DFT results

Task: estimate the LDA result for oxygen-deficient Al-doped rutile TiO2 (2 Ti-site Al and 1 O vacancy in 8 f.u.) (lowest arrangement found, (110) film strained 50% of the way to the lattice of IrO2, space group Cm, the ideal rutile cell's axes a ≤ b) (remark: the same calculation in PBEsol on the r2SCAN+rVV10 structure missed its lab check).
Answer: optical permittivity along a 5.73, optical permittivity along b 5.73 and optical permittivity along c 6.51

Q: What does r2SCAN+rVV10 give for the rock-salt phase of MgO (stress-free, space group Fm-3m, pseudocubic axes a ≤ b ≤ c) (remark: not checked against measurements; from finite fields, so perhaps 2-3% low)?
A: The optical permittivity along a is 2.91, the optical permittivity along b is 2.91 and the optical permittivity along c is 2.91.

Task: estimate the PBEsol result for a rutile cell of 8 TiO2 formula units in which germanium replaces 1 of the titanium atoms ((110) film clamped to the lattice of RuO2, space group Cm, the ideal rutile cell's axes a ≤ b) (remark: the same calculation in PBEsol on the r2SCAN+rVV10 structure missed its lab check; for one orientation of the dopants).
Answer: optical permittivity along a 6.97, optical permittivity along b 6.97 and optical permittivity along c 7.98

Q: What does PBEsol give for TiO2 in the rutile structure with 4 Ta in place of Ti and 1 vacant Ti site for every 12 formula units (lowest arrangement found, stress-free, space group P1, the ideal rutile cell's axes a ≤ b) (remark: the same calculation in PBEsol on the r2SCAN+rVV10 structure missed its lab check; the rutile cell can't hold a distortion that may lower it)?
A: The optical permittivity along a is 6.44, the optical permittivity along b is 6.46 and the optical permittivity along c is 6.86.